Computed values

When O substituting for N (site 2 of 2) in β-Si3N4 in P63/m (1 in 16) is calculated with GGA-PBE (remark: doubtful), the substitution energy E_sub is 1.07 eV.